Simulation summary

Experiment gives AlCo (Pm-3m) a density of 6.14 g/cm³ (B2, from lattice parameters) and a = 2.87 Å (β, cP2).
Task: estimate the GGA-PBEsol result for B2 AlCo.
Answer: ρ_calc 6.294 g/cm³, mean nearest-neighbour (NN) spacing 2.451 Å, a 2.830 Å and ⟨dNN⟩ (Co site, 8-fold coordination) 2.451 Å

Task: estimate the GGA-PBEsol result for intermetallic Mn3Fe3Ni4 in P4/mmm (remark: doubtful).
Answer: magnetization M 0.9 μB per atom

Task: estimate the WC result for LuAlTa2O8 (lutetium aluminum tantalum oxide) in P2 (cell parameters taken from LuScTa2O8).
Answer: calculated min. direct gap 3.704 eV

Q: What does GLLB-SC give for Ca3AsPO8 in R3m (+3% uniaxial strain along [11-20]) (remark: doubtful)?
A: The hole effective mass mh* harmonically averaged over directions is 2.843 m0.